Computed values

Compound	Symmetry	Case	Method	Result
Ga<sub>3</sub>O<sub>4</sub>	C2/m	temperature: 300	r²SCAN	lattice thermal conductivity along the c axis at 300 K (BTE, r2SCAN) 6.75 W/mK
Cu<sub>2</sub>GeO<sub>3</sub>	C2/m	temperature: 300	r²SCAN	lattice thermal conductivity along the c axis at 300 K (BTE, r2SCAN) 7.10 W/mK
TlIn<sub>3</sub>Te<sub>5</sub>	R32	temperature: 300	r2SCAN+rVV10	lattice thermal conductivity along the c axis at 300 K (BTE, r2SCAN) 0.50 W/mK
KBaSnNbO<sub>6</sub>	F-43m	temperature: 300	r²SCAN	lattice thermal conductivity along the c axis at 300 K (BTE, r2SCAN) 9.04 W/mK
SrCaPbSe<sub>3</sub>	I4mm	temperature: 300	r2SCAN+rVV10	lattice thermal conductivity along the c axis at 300 K (BTE, r2SCAN) 1.90 W/mK
MgBeSe2	P-4m2	temperature: 300	r2SCAN+rVV10	lattice thermal conductivity along the c axis at 300 K (BTE, r2SCAN) 20.55 W/mK
ZnBeTe<sub>2</sub>	P-4m2	temperature: 300, grain: 20	r²SCAN	lattice thermal conductivity along the c axis at 300 K (BTE, r2SCAN) 17.68 W/mK
AgGaSnSiP<sub>4</sub>	I-4	temperature: 300, grain: 50	r²SCAN	lattice thermal conductivity along the c axis at 300 K (BTE, r2SCAN) 14.17 W/mK; κ<sub>L</sub>/κ<sub>L</sub>,bulk for a grain size of 50 nm (r2SCAN, 300 K) 22 %